DFT results

Compound  Space group  System  Method  Remark  Result
LaPdGeN  P4/nmm, no. 129  C_N, 1-in-8 replacement  rMS-RPBEl  -  density of states within about 0.4 eV of the Fermi energy 0.367 states/eV per atom
Sr5Au2Ag  Fmmm, no. 69  Ni_Au, 1-in-8 replacement  HSE06 hybrid DFT  -  density of states within about 0.4 eV of the Fermi energy 0.543 states/eV per atom
Ag6Zn6Sn  C2/m, no. 12  Mg_Zn (site 1 of 2), 1-in-12 replacement  r2SCAN meta-GGA  -  density of states within about 0.4 eV of the Fermi energy 0.249 states/eV per atom
SnCd3SSe3  Fmm2, no. 42  -  HSE06 hybrid DFT  -  density of states within about 0.4 eV of the Fermi energy 0.096 states/eV per atom
HfCrSi  Pnma, no. 62  -  DFT (PBEsol)  -  density of states within about 0.4 eV of the Fermi energy 0.702 states/eV per atom
HfAu4Hg  C2/m  -  HSE06 hybrid DFT  -  density of states within about 0.4 eV of the Fermi energy 0.275 states/eV per atom
AuAgIn  I4mm, no. 107  Mg_In, 20% Mg doping  WC  -  density of states within about 0.4 eV of the Fermi energy 0.290 states/eV per atom
Co5Ag3  P1  Mg substituting for Ag (next to 6 Ag and 6 Co), 1 in 12  DFT (PBEsol)  -  density of states within about 0.4 eV of the Fermi energy 1.086 states/eV per atom; electron spin polarization in an energy window around E_F -70.42 %; total spin moment m_s of the cell 33.09 μB; highest spin moment of any atom 1.754 μB
ScSe  P63/mmc  -  HSE06 hybrid DFT  -  density of states within about 0.4 eV of the Fermi energy 0.379 states/eV per atom
MgCr5TeSe7  R3m, no. 160  -  r2SCAN meta-GGA  doubtful: the average over energy may be far from the value at the Fermi level itself, and can even change the other way  density of states within about 0.4 eV of the Fermi energy 0.276 states/eV per atom
orthorhombic ruthenium diboride  -  Si_Ru, 1-in-8 replacement  HSE06 hybrid DFT  -  density of states within about 0.4 eV of the Fermi energy 0.168 states/eV per atom
Ta3Nb4CN6  P3m1, no. 156  As_N (site 1 of 6), 16.7% As doping  LAK  -  density of states within about 0.4 eV of the Fermi energy 0.263 states/eV per atom
inverse spinel nickel cobaltite  Imma, no. 74  Ni_Co[0] (6-fold site), simulation box of 28 atoms  r2SCAN meta-GGA  doubtful  density of states within about 0.4 eV of the Fermi energy 0.418 states/eV per atom; electron spin polarization in an energy window around E_F 11.98 %; total spin moment m_s of the cell 16 μB; highest spin moment of any atom 2.481 μB
Ca3Pt2Ga9  C2/m, no. 12  Ta_Ca (16-fold site), 1-in-6 replacement  r2SCAN meta-GGA  -  density of states within about 0.4 eV of the Fermi energy 0.286 states/eV per atom
HfZr7N8  C2/m, no. 12  C_N (site 4 of 4), 1-in-24 replacement  r2SCAN meta-GGA  -  density of states within about 0.4 eV of the Fermi energy 0.316 states/eV per atom
MoW3Co2Ni8Cu2  I4/mmm, no. 139  -  DFT (PBEsol)  -  density of states within about 0.4 eV of the Fermi energy 1.560 states/eV per atom; electron spin polarization in an energy window around E_F 0.72 %; highest spin moment of any atom 0.029 μB; energy relative to the composition-weighted average of W2CoNi4Cu and Mo2CoNi4Cu in their P4/mmm forms 2.767 meV atom⁻¹
TiMo3Se3Te5  P1, no. 1  -  TASK  -  density of states within about 0.4 eV of the Fermi energy 0.382 states/eV per atom
Zr10Cu4InGa  Cmmm, no. 65  -  DFT (PBEsol)  -  density of states within about 0.4 eV of the Fermi energy 0.857 states/eV per atom; energy relative to the composition-weighted average of Zr5Cu2In and Zr5Cu2Ga in their I4/mmm forms 4.317 meV atom⁻¹
Ti3Ta2Nb2Ru7  Pm, no. 6  V_Ru[0] (site 3 of 7), simulation box of 28 atoms  HSE06 hybrid DFT  -  density of states within about 0.4 eV of the Fermi energy 0.385 states/eV per atom
Ca4CuSe5  Immm  -  DFT-LDA  -  density of states within about 0.4 eV of the Fermi energy 0.429 states/eV per atom
Ba7Ca  Fm-3m, no. 225  Hf_Ca, 1-in-4 replacement  r2SCAN meta-GGA  doubtful: a missing or small moment may come from starting with too little spin, or none  density of states within about 0.4 eV of the Fermi energy 1.708 states/eV per atom
InGa3N2As2  Pm, no. 6  -  r2SCAN meta-GGA  -  density of states within about 0.4 eV of the Fermi energy 0.084 states/eV per atom
Ba2Ag3ZnAl4  P-4m2, no. 115  V_Al[0] (site 2 of 3), simulation box of 40 atoms  r2SCAN meta-GGA  doubtful: the average over energy may be far from the value at the Fermi level itself, and can even change the other way  density of states within about 0.4 eV of the Fermi energy 0.566 states/eV per atom
Pd8AuSn2  P-1, no. 2  Ga_Sn, 1-in-6 replacement  DFT (PBEsol)  -  density of states within about 0.4 eV of the Fermi energy 0.520 states/eV per atom